First-principles data

1. gas-phase EtCp protonolysis (EtCp)Rh(CO)2 + CH3OH → Rh(CH3O)(CO)2 + EtCpH, EtCpH: 1-ethylcyclopentadiene: transition-state theory with Eckart tunneling on r²SCAN-D4//ωB97X-D3(BJ) (remark: the same calculation in ωB97M-V missed its lab check on rates) log10 of the high-pressure-limit rate constant (cm³ molecule⁻¹ s⁻¹) at 100 °C -30.9, log10 of the high-pressure-limit rate constant (cm³ molecule⁻¹ s⁻¹) at 200 °C -26.0, log10 of the high-pressure-limit rate constant (cm³ molecule⁻¹ s⁻¹) at 300 °C -22.8, log10 of the high-pressure-limit rate constant (cm³ molecule⁻¹ s⁻¹) at 400 °C -20.9
2. the gas-phase ligand exchange SiH2Cl2 + SiH4 → SiH3Cl + SiH3Cl: transition-state theory with Eckart tunneling on PBE0-D3(BJ)//ωB97X-D3(BJ) (remark: not checked against measurements) log10 of the high-pressure-limit rate constant (cm³ molecule⁻¹ s⁻¹) at 100 °C -35.6, log10 of the high-pressure-limit rate constant (cm³ molecule⁻¹ s⁻¹) at 200 °C -30.7, log10 of the high-pressure-limit rate constant (cm³ molecule⁻¹ s⁻¹) at 300 °C -27.5, log10 of the high-pressure-limit rate constant (cm³ molecule⁻¹ s⁻¹) at 400 °C -25.2
3. the gas-phase oxidative addition Pt(CH3)2(cod) + HF → PtH(CH3)2(cod)F, cod: 1,5-cyclooctadiene: transition-state theory with Eckart tunneling on r²SCAN-D4//ωB97X-D3(BJ) (remark: the same calculation in ωB97M-V missed its lab check on rates; a far lower saddle may exist; may be far slower at low pressure) log10 of the high-pressure-limit rate constant (cm³ molecule⁻¹ s⁻¹) at 100 °C -34.0, log10 of the high-pressure-limit rate constant (cm³ molecule⁻¹ s⁻¹) at 200 °C -29.5, log10 of the high-pressure-limit rate constant (cm³ molecule⁻¹ s⁻¹) at 300 °C -26.5, log10 of the high-pressure-limit rate constant (cm³ molecule⁻¹ s⁻¹) at 400 °C -24.4
4. metathesis reaction Ni(CH2CHCH2)2 + GeH4 → NiH(CH2CHCH2) + GeH3CH2CHCH2 in the gas phase: transition-state theory with Eckart tunneling on r²SCAN-D4//ωB97X-D3(BJ) (remark: not checked against measurements) log10 of the high-pressure-limit rate constant (cm³ molecule⁻¹ s⁻¹) at 100 °C -30.6, log10 of the high-pressure-limit rate constant (cm³ molecule⁻¹ s⁻¹) at 200 °C -25.4, log10 of the high-pressure-limit rate constant (cm³ molecule⁻¹ s⁻¹) at 300 °C -22.0, log10 of the high-pressure-limit rate constant (cm³ molecule⁻¹ s⁻¹) at 400 °C -19.7
5. gas-phase oxidative addition IrCp + H2O → IrHCp(OH): transition-state theory with Eckart tunneling on CCSD(T)//ωB97X-D3(BJ) (remark: the same calculation in ωB97M-V missed its lab check on rates; needs a change of spin, so may be far slower; another path, which needs no crossing of spins, may set the rate; overstated, as the saddle lies below the reactants; may be far slower at low pressure; strong spin-orbit coupling is left out; its basis overbinds saddles with such heavy atoms, so the barrier is probably too low) base-10 logarithm of the bimolecular rate constant in cm³ molecule⁻¹ s⁻¹ for the singlet path at 100 °C in the high-pressure limit -9.3, base-10 logarithm of the bimolecular rate constant in cm³ molecule⁻¹ s⁻¹ for the singlet path at 200 °C in the high-pressure limit -9.2, base-10 logarithm of the bimolecular rate constant in cm³ molecule⁻¹ s⁻¹ for the singlet path at 300 °C in the high-pressure limit -9.2, base-10 logarithm of the bimolecular rate constant in cm³ molecule⁻¹ s⁻¹ for the singlet path at 400 °C in the high-pressure limit -9.3
6. the gas-phase protolysis TaH3Cp2 + N2H4 → TaH2(NH2NH)Cp2 + H2: transition-state theory with Eckart tunneling on PBE0-D3(BJ)//ωB97X-D3(BJ) (remark: the same calculation in ωB97M-V missed its lab check on rates; part of the path wasn't followed, so the barrier may be higher) log10 of the high-pressure-limit rate constant (cm³ molecule⁻¹ s⁻¹) at 100 °C -40.8, log10 of the high-pressure-limit rate constant (cm³ molecule⁻¹ s⁻¹) at 200 °C -35.2, log10 of the high-pressure-limit rate constant (cm³ molecule⁻¹ s⁻¹) at 300 °C -31.5, log10 of the high-pressure-limit rate constant (cm³ molecule⁻¹ s⁻¹) at 400 °C -28.9
7. gas-phase abstraction Mo(PhEt)2 + CH3 → Mo(cyclo[C(CH2CH2)CHCHCHCHCH])(PhEt) + CH4, PhEt: ethylbenzene: transition-state theory with Eckart tunneling on ωB97M-V//ωB97X-D3(BJ) (remark: not checked against measurements) log10 of the high-pressure-limit rate constant (cm³ molecule⁻¹ s⁻¹) at 100 °C -19.2, log10 of the high-pressure-limit rate constant (cm³ molecule⁻¹ s⁻¹) at 200 °C -18.0, log10 of the high-pressure-limit rate constant (cm³ molecule⁻¹ s⁻¹) at 300 °C -17.1, log10 of the high-pressure-limit rate constant (cm³ molecule⁻¹ s⁻¹) at 400 °C -16.4
8. metathesis reaction In(CH3)3 + SiF4 → In(CH3)2F + SiF3CH3 in the gas phase: transition-state theory with Eckart tunneling on CCSD(T)//ωB97X-D3(BJ) (remark: not checked against measurements; its basis overbinds saddles with such heavy atoms, so the barrier is probably too low) log10 of the high-pressure-limit rate constant (cm³ molecule⁻¹ s⁻¹) at 100 °C -24.6, log10 of the high-pressure-limit rate constant (cm³ molecule⁻¹ s⁻¹) at 200 °C -22.5, log10 of the high-pressure-limit rate constant (cm³ molecule⁻¹ s⁻¹) at 300 °C -21.1, log10 of the high-pressure-limit rate constant (cm³ molecule⁻¹ s⁻¹) at 400 °C -20.1
9. metathesis reaction MoI4 + SiH(CH3)3 → MoHI3 + SiI(CH3)3 in the gas phase: transition-state theory with Eckart tunneling on PW6B95-D3(BJ)//ωB97X-D3(BJ) (remark: not checked against measurements) log10 of the high-pressure-limit rate constant (cm³ molecule⁻¹ s⁻¹) at 100 °C -23.8, log10 of the high-pressure-limit rate constant (cm³ molecule⁻¹ s⁻¹) at 200 °C -21.9, log10 of the high-pressure-limit rate constant (cm³ molecule⁻¹ s⁻¹) at 300 °C -20.6, log10 of the high-pressure-limit rate constant (cm³ molecule⁻¹ s⁻¹) at 400 °C -19.7
10. the gas-phase ligand exchange Ir(CH2CHCHCH2)Cp + Al(CH3)3 → Ir(CH2CHCHCH2)(CH3) + Al(CH3)2Cp: transition-state theory with Eckart tunneling on PBE0-D3(BJ)//ωB97X-D3(BJ) (remark: not checked against measurements; in ωB97M-V at 300 °C it's limited by the products' separation, so only an upper bound) log10 of the high-pressure-limit rate constant (cm³ molecule⁻¹ s⁻¹) at 100 °C -32.8, log10 of the high-pressure-limit rate constant (cm³ molecule⁻¹ s⁻¹) at 200 °C -27.6, log10 of the high-pressure-limit rate constant (cm³ molecule⁻¹ s⁻¹) at 300 °C -24.2, log10 of the high-pressure-limit rate constant (cm³ molecule⁻¹ s⁻¹) at 400 °C -22.3
11. Sb(N(CH3)2)3 + CH3 → Sb(CH3NCH2)(N(CH3)2)2 + CH4 (gas-phase abstraction): transition-state theory with Eckart tunneling on ωB97M-V//ωB97X-D3(BJ) log10 of the high-pressure-limit rate constant (cm³ molecule⁻¹ s⁻¹) at 100 °C -17.3, log10 of the high-pressure-limit rate constant (cm³ molecule⁻¹ s⁻¹) at 200 °C -16.4, log10 of the high-pressure-limit rate constant (cm³ molecule⁻¹ s⁻¹) at 300 °C -15.9, log10 of the high-pressure-limit rate constant (cm³ molecule⁻¹ s⁻¹) at 400 °C -15.4
12. reaction of Ga(C2H5)2(CH3O) with CH3OH to form Ga(C2H5)(CH3O)2 and C2H6 in the gas phase: transition-state theory with Eckart tunneling on PBE0-D3(BJ)//ωB97X-D3(BJ) (remark: the same calculation in ωB97M-V missed its lab check on rates) log10 of the high-pressure-limit rate constant (cm³ molecule⁻¹ s⁻¹) at 100 °C -20.4, log10 of the high-pressure-limit rate constant (cm³ molecule⁻¹ s⁻¹) at 200 °C -19.3, log10 of the high-pressure-limit rate constant (cm³ molecule⁻¹ s⁻¹) at 300 °C -18.5, log10 of the high-pressure-limit rate constant (cm³ molecule⁻¹ s⁻¹) at 400 °C -17.9
13. gas-phase protolysis Ti(NH2)2CpCl + NH3 → Ti(NH2)3Cp + HCl: transition-state theory with Eckart tunneling on PW6B95-D3(BJ)//ωB97X-D3(BJ) (remark: the same calculation in ωB97M-V missed its lab check on rates; a lower saddle may exist) log10 of the high-pressure-limit rate constant (cm³ molecule⁻¹ s⁻¹) at 100 °C -26.6, log10 of the high-pressure-limit rate constant (cm³ molecule⁻¹ s⁻¹) at 200 °C -23.6, log10 of the high-pressure-limit rate constant (cm³ molecule⁻¹ s⁻¹) at 300 °C -21.6, log10 of the high-pressure-limit rate constant (cm³ molecule⁻¹ s⁻¹) at 400 °C -20.2
14. the gas-phase protolysis Ti(OH)3F + H2O → Ti(OH)4 + HF: transition-state theory with Eckart tunneling on PW6B95-D3(BJ)//ωB97X-D3(BJ) (remark: the same calculation in ωB97M-V missed its lab check on rates) log10 of the high-pressure-limit rate constant (cm³ molecule⁻¹ s⁻¹) at 100 °C -19.4, log10 of the high-pressure-limit rate constant (cm³ molecule⁻¹ s⁻¹) at 200 °C -18.2, log10 of the high-pressure-limit rate constant (cm³ molecule⁻¹ s⁻¹) at 300 °C -17.4, log10 of the high-pressure-limit rate constant (cm³ molecule⁻¹ s⁻¹) at 400 °C -16.9
15. reaction of W(NH2)2Br3 with NH3 to form W(NH2)3Br2 and HBr in the gas phase: transition-state theory with Eckart tunneling on PBE0-D3(BJ)//ωB97X-D3(BJ) (remark: the same calculation in ωB97M-V missed its lab check on rates; strong spin-orbit coupling is left out) log10 of the high-pressure-limit rate constant (cm³ molecule⁻¹ s⁻¹) at 100 °C -14.4, log10 of the high-pressure-limit rate constant (cm³ molecule⁻¹ s⁻¹) at 200 °C -13.8, log10 of the high-pressure-limit rate constant (cm³ molecule⁻¹ s⁻¹) at 300 °C -13.7, log10 of the high-pressure-limit rate constant (cm³ molecule⁻¹ s⁻¹) at 400 °C -13.6
16. gas-phase ligand exchange via proton transfer NbCl5 + CH3C(O)OH → Nb(CH3C(O)O)Cl4 + HCl: transition-state theory with Eckart tunneling on PW6B95-D3(BJ)//ωB97X-D3(BJ) (remark: the same calculation in ωB97M-V missed its lab check on rates; overstated, as the saddle lies below the reactants) log10 of the high-pressure-limit rate constant (cm³ molecule⁻¹ s⁻¹) at 100 °C -14.1, log10 of the high-pressure-limit rate constant (cm³ molecule⁻¹ s⁻¹) at 200 °C -14.1, log10 of the high-pressure-limit rate constant (cm³ molecule⁻¹ s⁻¹) at 300 °C -14.0, log10 of the high-pressure-limit rate constant (cm³ molecule⁻¹ s⁻¹) at 400 °C -13.9
17. oxidative addition reaction CoCl2 + CH3OH → CoH(CH3O)Cl2 in the gas phase: transition-state theory with Eckart tunneling on CCSD(T)//ωB97X-D3(BJ) (remark: the same calculation in ωB97M-V missed its lab check on rates; a large T1 diagnostic; needs a change of spin, so may be far slower; may be far slower at low pressure; a path in another spin may be far faster; its basis overbinds saddles with such heavy atoms, so the barrier is probably too low) log10 k (100 °C, doublet channel, high-pressure limit, k in cm³ molecule⁻¹ s⁻¹) -42.4, log10 k (200 °C, doublet channel, high-pressure limit, k in cm³ molecule⁻¹ s⁻¹) -36.3, log10 k (300 °C, doublet channel, high-pressure limit, k in cm³ molecule⁻¹ s⁻¹) -32.2, log10 k (400 °C, doublet channel, high-pressure limit, k in cm³ molecule⁻¹ s⁻¹) -29.3
18. reaction of MoO2Br2 with CH3SH to form MoO2(CH3S)Br and HBr in the gas phase: transition-state theory with Eckart tunneling on CCSD(T)//ωB97X-D3(BJ) (remark: the same calculation in ωB97M-V missed its lab check on rates; its basis overbinds saddles with such heavy atoms, so the barrier is probably too low) log10 of the high-pressure-limit rate constant (cm³ molecule⁻¹ s⁻¹) at 100 °C -23.0, log10 of the high-pressure-limit rate constant (cm³ molecule⁻¹ s⁻¹) at 200 °C -21.2, log10 of the high-pressure-limit rate constant (cm³ molecule⁻¹ s⁻¹) at 300 °C -20.0, log10 of the high-pressure-limit rate constant (cm³ molecule⁻¹ s⁻¹) at 400 °C -19.2
19. oxidative addition reaction Co(CO)3 + CH3OH → CoH(CH3O)(CO)3 in the gas phase: transition-state theory with Eckart tunneling on ωB97M-V//ωB97X-D3(BJ) (remark: this method missed its lab check on rates; may be far slower at low pressure) log10 of the high-pressure-limit rate constant (cm³ molecule⁻¹ s⁻¹) at 100 °C -27.1, log10 of the high-pressure-limit rate constant (cm³ molecule⁻¹ s⁻¹) at 200 °C -24.3, log10 of the high-pressure-limit rate constant (cm³ molecule⁻¹ s⁻¹) at 300 °C -22.4, log10 of the high-pressure-limit rate constant (cm³ molecule⁻¹ s⁻¹) at 400 °C -21.0
20. the gas-phase protolysis ZrCl4 + CH3CH2OH → Zr(CH3CH2O)Cl3 + HCl: transition-state theory with Eckart tunneling on CCSD(T)//ωB97X-D3(BJ) (remark: the same calculation in ωB97M-V missed its lab check on rates; its basis overbinds saddles with such heavy atoms, so the barrier is probably too low) log10 of the high-pressure-limit rate constant (cm³ molecule⁻¹ s⁻¹) at 100 °C -13.6, log10 of the high-pressure-limit rate constant (cm³ molecule⁻¹ s⁻¹) at 200 °C -13.7, log10 of the high-pressure-limit rate constant (cm³ molecule⁻¹ s⁻¹) at 300 °C -13.7, log10 of the high-pressure-limit rate constant (cm³ molecule⁻¹ s⁻¹) at 400 °C -13.7
21. the gas-phase oxidative addition Ir(CH2CHCH2)(CO)3 + CH3OH → IrH(CH2CHCH2)(CH3O)(CO)3: transition-state theory with Eckart tunneling on PW6B95-D3(BJ)//ωB97X-D3(BJ) (remark: the same calculation in ωB97M-V missed its lab check on rates; may be far slower at low pressure) log10 of the high-pressure-limit rate constant (cm³ molecule⁻¹ s⁻¹) at 100 °C -41.2, log10 of the high-pressure-limit rate constant (cm³ molecule⁻¹ s⁻¹) at 200 °C -35.6, log10 of the high-pressure-limit rate constant (cm³ molecule⁻¹ s⁻¹) at 300 °C -31.8, log10 of the high-pressure-limit rate constant (cm³ molecule⁻¹ s⁻¹) at 400 °C -29.1
22. reaction of Ta(CH3O)2(NH2)3 with NH3 to form Ta(CH3O)(NH2)4 and CH3OH in the gas phase: transition-state theory with Eckart tunneling on ωB97M-V//ωB97X-D3(BJ) (remark: this method missed its lab check on rates) log10 of the high-pressure-limit rate constant (cm³ molecule⁻¹ s⁻¹) at 100 °C -21.6, log10 of the high-pressure-limit rate constant (cm³ molecule⁻¹ s⁻¹) at 200 °C -20.0, log10 of the high-pressure-limit rate constant (cm³ molecule⁻¹ s⁻¹) at 300 °C -18.9, log10 of the high-pressure-limit rate constant (cm³ molecule⁻¹ s⁻¹) at 400 °C -18.2
23. the gas-phase protolysis Mo(NH2)2Cl3 + NH3 → Mo(NH2)3Cl2 + HCl: transition-state theory with Eckart tunneling on r²SCAN-D4//ωB97X-D3(BJ) (remark: the same calculation in ωB97M-V missed its lab check on rates) log10 of the high-pressure-limit rate constant (cm³ molecule⁻¹ s⁻¹) at 100 °C -14.7, log10 of the high-pressure-limit rate constant (cm³ molecule⁻¹ s⁻¹) at 200 °C -14.0, log10 of the high-pressure-limit rate constant (cm³ molecule⁻¹ s⁻¹) at 300 °C -13.9, log10 of the high-pressure-limit rate constant (cm³ molecule⁻¹ s⁻¹) at 400 °C -13.8
24. metathesis reaction CrO2Cl2 + SiH(CH3)3 → CrH(O)2Cl + SiCl(CH3)3 in the gas phase: transition-state theory with Eckart tunneling on PBE0-D3(BJ)//ωB97X-D3(BJ) (remark: not checked against measurements) log10 of the high-pressure-limit rate constant (cm³ molecule⁻¹ s⁻¹) at 100 °C -24.1, log10 of the high-pressure-limit rate constant (cm³ molecule⁻¹ s⁻¹) at 200 °C -22.2, log10 of the high-pressure-limit rate constant (cm³ molecule⁻¹ s⁻¹) at 300 °C -20.9, log10 of the high-pressure-limit rate constant (cm³ molecule⁻¹ s⁻¹) at 400 °C -20.0
25. metathesis reaction SnH2(CH3)2 + BH3 → SnH3(CH3) + BH2CH3 in the gas phase: transition-state theory with Eckart tunneling on r²SCAN-D4//ωB97X-D3(BJ) (remark: not checked against measurements) log10 of the high-pressure-limit rate constant (cm³ molecule⁻¹ s⁻¹) at 100 °C -16.2, log10 of the high-pressure-limit rate constant (cm³ molecule⁻¹ s⁻¹) at 200 °C -15.6, log10 of the high-pressure-limit rate constant (cm³ molecule⁻¹ s⁻¹) at 300 °C -15.1, log10 of the high-pressure-limit rate constant (cm³ molecule⁻¹ s⁻¹) at 400 °C -14.8
26. reaction of Ga(C2H5)F2 with HF to form GaF3 and C2H6 in the gas phase: transition-state theory with Eckart tunneling on PBE0-D3(BJ)//ωB97X-D3(BJ) (remark: the same calculation in ωB97M-V missed its lab check on rates) log10 of the high-pressure-limit rate constant (cm³ molecule⁻¹ s⁻¹) at 100 °C -19.1, log10 of the high-pressure-limit rate constant (cm³ molecule⁻¹ s⁻¹) at 200 °C -17.9, log10 of the high-pressure-limit rate constant (cm³ molecule⁻¹ s⁻¹) at 300 °C -17.0, log10 of the high-pressure-limit rate constant (cm³ molecule⁻¹ s⁻¹) at 400 °C -16.4
27. gas-phase abstraction Rh(C2H4)2(acac) + O → Rh(CH3C(O)CHC(CH2)O)(C2H4)2 + OH, acac: acetylacetonate: transition-state theory with Eckart tunneling on PBE0-D3(BJ)//ωB97X-D3(BJ) (remark: not checked against measurements) log10 of the high-pressure-limit rate constant (cm³ molecule⁻¹ s⁻¹) at 100 °C -11.8, log10 of the high-pressure-limit rate constant (cm³ molecule⁻¹ s⁻¹) at 200 °C -11.7, log10 of the high-pressure-limit rate constant (cm³ molecule⁻¹ s⁻¹) at 300 °C -11.7, log10 of the high-pressure-limit rate constant (cm³ molecule⁻¹ s⁻¹) at 400 °C -11.6
28. reaction of Mo(CH3O)Cl3 with CH3OH to form Mo(CH3O)2Cl2 and HCl in the gas phase: transition-state theory with Eckart tunneling on ωB97M-V//ωB97X-D3(BJ) (remark: this method missed its lab check on rates; overstated, as the saddle lies below the reactants) log10 of the high-pressure-limit rate constant (cm³ molecule⁻¹ s⁻¹) at 100 °C -13.2, log10 of the high-pressure-limit rate constant (cm³ molecule⁻¹ s⁻¹) at 200 °C -13.5, log10 of the high-pressure-limit rate constant (cm³ molecule⁻¹ s⁻¹) at 300 °C -13.7, log10 of the high-pressure-limit rate constant (cm³ molecule⁻¹ s⁻¹) at 400 °C -13.8
29. the gas-phase protolysis NbH3Cp2 + CH3OH → NbH2(CH3O)Cp2 + H2: transition-state theory with Eckart tunneling on PBE0-D3(BJ)//ωB97X-D3(BJ) (remark: the same calculation in ωB97M-V missed its lab check on rates) log10 of the high-pressure-limit rate constant (cm³ molecule⁻¹ s⁻¹) at 100 °C -35.5, log10 of the high-pressure-limit rate constant (cm³ molecule⁻¹ s⁻¹) at 200 °C -31.0, log10 of the high-pressure-limit rate constant (cm³ molecule⁻¹ s⁻¹) at 300 °C -28.0, log10 of the high-pressure-limit rate constant (cm³ molecule⁻¹ s⁻¹) at 400 °C -25.9
30. gas-phase ligand exchange via proton transfer VCl4 + CH3CH(CH3)OH → V(CH3CH(CH3)O)Cl3 + HCl: transition-state theory with Eckart tunneling on PW6B95-D3(BJ)//ωB97X-D3(BJ) (remark: the same calculation in ωB97M-V missed its lab check on rates) log10 of the high-pressure-limit rate constant (cm³ molecule⁻¹ s⁻¹) at 100 °C -16.1, log10 of the high-pressure-limit rate constant (cm³ molecule⁻¹ s⁻¹) at 200 °C -15.8, log10 of the high-pressure-limit rate constant (cm³ molecule⁻¹ s⁻¹) at 300 °C -15.6, log10 of the high-pressure-limit rate constant (cm³ molecule⁻¹ s⁻¹) at 400 °C -15.5
31. the gas-phase oxidative addition Ru(CO)3 + GeH4 → RuH(GeH3)(CO)3: transition-state theory with Eckart tunneling on CCSD(T)//ωB97X-D3(BJ) (remark: the same calculation in ωB97M-V missed its lab check on rates; in ωB97M-V at 300 °C it's limited by collisions, so only an upper bound; overstated, as the saddle lies below the reactants; may be far slower at low pressure; its basis overbinds saddles with such heavy atoms, so the barrier is probably too low) log10 of the high-pressure-limit rate constant (cm³ molecule⁻¹ s⁻¹) at 100 °C -9.5, log10 of the high-pressure-limit rate constant (cm³ molecule⁻¹ s⁻¹) at 200 °C -9.5, log10 of the high-pressure-limit rate constant (cm³ molecule⁻¹ s⁻¹) at 300 °C -9.4, log10 of the high-pressure-limit rate constant (cm³ molecule⁻¹ s⁻¹) at 400 °C -9.4
32. SiH2F2(g) + SiH4(g) → 2 SiH3F(g): transition-state theory with Eckart tunneling on PW6B95-D3(BJ)//ωB97X-D3(BJ) (remark: not checked against measurements) log10 of the high-pressure-limit rate constant (cm³ molecule⁻¹ s⁻¹) at 100 °C -35.1, log10 of the high-pressure-limit rate constant (cm³ molecule⁻¹ s⁻¹) at 200 °C -30.4, log10 of the high-pressure-limit rate constant (cm³ molecule⁻¹ s⁻¹) at 300 °C -27.3, log10 of the high-pressure-limit rate constant (cm³ molecule⁻¹ s⁻¹) at 400 °C -25.1